{"compound": "Sr₂Pt₂Al₃", "space_group": "No. 12", "system": "(001) face, 19.4 Å film", "method": "DFT-LDA", "calculated energy gap [eV]": 0.0}
{"compound": "Ag₂MnCr₂S₆", "space_group": "No. 12", "system": "(010) face, 10.2 Å film", "method": "DFT (PBEsol)", "remark": "doubtful: the gap is so narrow that the bands may be crossed or inverted", "calculated energy gap [eV]": 0.1}
{"compound": "ZrRhCuSi₂", "space_group": "No. 119", "system": "(100) face, 3.7 Å film", "method": "HISS", "calculated energy gap [eV]": 0.0}
{"compound": "SrPbH₆", "space_group": "No. 148", "method": "HSE06 hybrid DFT", "remark": "doubtful", "calculated energy gap [eV]": 0.3}
{"compound": "BaAuFeF₆", "space_group": "No. 5", "method": "B3LYP", "calculated energy gap [eV]": 2.8}
{"compound": "MgYCu₂", "space_group": "No. 225", "system": "(110) face, 11.6 Å film", "method": "r²SCAN+D3(BJ)+SOC", "calculated energy gap [eV]": 0.0}
{"compound": "Sr₄Au₂N", "space_group": "No. 139", "method": "HISS", "calculated energy gap [eV]": 0.0}
{"compound": "Co₂PtTe₆", "space_group": "No. 162", "system": "(10-10) face, 11.6 Å film", "method": "HSE06 hybrid DFT", "calculated energy gap [eV]": 0.0}